pyrite CoS$_{2}$(100)/orthorhombic SiS$_{2}$(010) junction / r2SCAN+rVV10 (remark: this method failed a lab check: work of separation) / ideal work of separation (W$_{sep}$) 0.431 J/m^2
hexagonal AlN(10$\bar{1}$0)/cubic BP(100) junction / r2SCAN+rVV10 / ideal work of separation (W$_{sep}$) 2.39 J/m^2 / minimum interfacial distance 1.41 Å / interface dipole -0.800 eV
hexagonal Hf$_{5}$Al$_{3}$N(10$\bar{1}$1)/rhombohedral Pd$_{20}$Te$_{7}$(11$\bar{2}$0) junction / r2SCAN+rVV10 / ideal work of separation (W$_{sep}$) 3.72 J/m^2 / minimum interfacial distance 2.20 Å / work function of Hf$_{5}$Al$_{3}$N minus that of Pd$_{20}$Te$_{7}$ -0.945 eV
tungsten carbide-type TaN(10$\bar{1}$0) covered by W(110) / r2SCAN+rVV10 / separation work 3.62 J/m^2 / work of adhesion (lesser of the work of separation and twice the metal surface energy) 3.62 J/m^2 / contact angle 94.3 ° / interlayer distance at the interface 1.82 Å
I4/mcm CuAl2(211) on Pm-3m TbHg(100) / r2SCAN+rVV10 / ideal work of separation (W$_{sep}$) 2.80 J/m^2 / minimum interfacial distance 2.78 Å / work function of CuAl$_{2}$ minus that of TbHg 0.879 eV
trigonal SrMg$_{2}$As$_{2}$(0001)/zinc-blende AlSb(111)B junction / r2SCAN+rVV10 / ideal work of separation (W$_{sep}$) 1.11 J/m^2 / minimum interfacial distance 2.34 Å / interface dipole -0.305 eV
α-Ti$_{3}$SiC$_{2}$(0001)/cubic PbS(111) junction / r2SCAN+rVV10 (remark: this method failed a lab check: work of separation) / ideal work of separation (W$_{sep}$) 3.54 J/m^2
P4/mbm YB4(100) on Fm-3m Cu(110), fit 2 / r2SCAN+rVV10 / ideal work of separation (W$_{sep}$) 2.80 J/m^2 / minimum interfacial distance 2.00 Å / work function of YB$_{4}$ minus that of Cu -0.836 eV
cubic V$_{3}$Si(100)/trigonal TiTe$_{2}$(0001) junction, coincidence cell 2 / r2SCAN+rVV10 / ideal work of separation (W$_{sep}$) 1.82 J/m^2 / minimum interfacial distance 2.56 Å / work function of V$_{3}$Si minus that of TiTe$_{2}$ -1.37 eV
cubic BP(110)/orthorhombic SrHfO$_{3}$(001) junction / r2SCAN+rVV10 / ideal work of separation (W$_{sep}$) 2.17 J/m^2 / minimum interfacial distance 1.46 Å / interface dipole 2.30 eV
cubic LiCl(100)/cubic KMnF$_{3}$(100) junction / r2SCAN+rVV10 / ideal work of separation (W$_{sep}$) 0.552 J/m^2 / minimum interfacial distance 1.93 Å / interface dipole 0.307 eV
orthorhombic Sb$_{2}$Se$_{3}$(100)/tetragonal InGaP$_{2}$(100) [zincblende (110)] junction / r2SCAN+rVV10 / ideal work of separation (W$_{sep}$) 0.395 J/m^2 / minimum interfacial distance 2.81 Å / interface dipole -0.313 eV